Computed values

formula & symmetry & system & experiment & functional & remark & result \\
\hline
Au$_3$Zr & Pmmn, no. 59 & ε$_{biax}$ = +3% in the (010) plane & - & PBEsol & - & V/N 18 Å^3/atom \\
InCr$_4$Te$_8$ & F$\bar{4}$3m, no. 216 & ++−− spin pattern & - & HSE06 & - & computed band gap 0.0 eV \\
CH$_2$ClI & Pna2$_1$, no. 33 & ε$_{biax}$ = -1% in the (001) plane & - & rVV10 & - & electron effective mass m* 1.17 mₑ \\
ZnNaAsO$_4$ & I$\bar{4}$, no. 82 & - & - & HSE06 & - & V/N 15 Å^3/atom \\
AlIrTiCa & P4/nmm, no. 129 & - & - & PET-OMat-S (machine-learned potential) & without LO-TO splitting & highest phonon wavenumber at q = 0 (without LO–TO splitting) 340 cm-1 \\
In$_4$Ir$_2$Mn & R$\bar{3}$m, no. 166 & - & - & PBEsol & not the ground state & density of states within about 0.2 eV of the Fermi energy 0.348 states/eV per atom; spin polarization ratio near the Fermi energy -31.46 %; VRH shear modulus G 37.49 GPa; Young's modulus E in the Hill approximation 103.0 GPa; second-order elastic constant C$_{11}$ 197.1 GPa; second-order elastic constant C$_{12}$ 139.0 GPa \\
Ga4P2AsSb & P3m1 & - & - & N12 & - & enthalpy of formation -0.3 eV/atom \\
Ni$_6$CoFe & Cmcm, no. 63 & - & - & HSE06 & - & magnetization M 1.2 μB/atom \\
Sc4PtNi2Sn & R-3m & - & - & HSE06 & - & bulk modulus K 110 GPa \\
Ti$_2$Te & P6$_3$/mmc, no. 194 & - & - & HSE06 & - & density of states within about 0.2 eV of the Fermi energy 0.483 states/eV per atom; VRH shear modulus G 61.17 GPa; Young's modulus E in the Hill approximation 154.4 GPa; second-order elastic constant C$_{11}$ 155.1 GPa; second-order elastic constant C$_{12}$ 66.77 GPa; second-order elastic constant C$_{13}$ 78.50 GPa \\
HfFe4Al & F-43m & spins up-up-down-down & - & r2SCAN & - & magnetization M 0.0 μB/atom \\
CoIr$_7$ & Fm$\bar{3}$m, no. 225 & - & - & PBEsol+SOC & - & density of states within about 0.2 eV of the Fermi energy 1.158 states/eV per atom; max. atomic spin moment m$_s$ 0.854 μB; maximum on-site orbital magnetic moment (absolute value) 0.059 μB \\
Hf4Zr4Mo3WIr4 & P-43m & +3% biaxial strain in the (001) plane & - & r2SCAN+SOC & - & V/N 18 Å^3/atom \\
Rb2RuI6 & Fm-3m & - & - & SCAN+rVV10 & - & max. atomic spin moment m$_s$ 1.418 μB \\
ordered Ga$_{0.375}$Al$_{0.625}$As & Cm, no. 8 & uniaxial [001] strain of +1.5% & - & PBEsol & - & V/N 23 Å^3/atom \\
RaSnF6 & R-3 & - & - & r2SCANh & - & computed band gap 7.4 eV \\
HgSe & I$\bar{4}$3m, no. 217 & - & HgSe (F-43m): refractive index 3.46 (at 589 nm) & r2SCAN & - & R(589 nm) 27.75 %; real refractive index (589 nm) 2.993; real refractive index (193 nm) 2.043; extinction coefficient at 193 nm 1.113 \\
TaAg2 & P6422 & - & - & r2SCAN & - & density of states within about 0.2 eV of the Fermi energy 0.555 states/eV per atom \\
SnInCu$_2$Ag$_2$Sc$_2$ & P$\bar{4}$m2, no. 115 & - & - & HSE06 & - & density of states within about 0.2 eV of the Fermi energy 0.196 states/eV per atom \\
CaSc2O4 & Pnma & +3.6% shear strain between [100] and [010] & - & r2SCAN & - & average nearest-neighbor distance 2.137 Å; shortest Sc nearest-neighbour distance 2.060 Å; d$_{max}$ from Sc to its first coordination shell 2.186 Å \\
TlY$_3$Mg$_2$ & P$\bar{3}$m1, no. 164 & - & - & WC & - & enthalpy of formation -0.2 eV/atom \\
SnZnCu$_2$Se$_2$Te$_2$ & C2, no. 5 & - & - & PET-MAD-S 1.6 (machine-learned potential) & - & bulk modulus K 54 GPa \\
Al$_3$PtNb$_2$ & P6$_3$/mmc, no. 194 & - & - & r2SCAN & - & computed band gap 0.0 eV \\
La$_6$P$_2$SbAs$_3$ & Cm, no. 8 & - & - & HSE06 & - & computed band gap 0.0 eV \\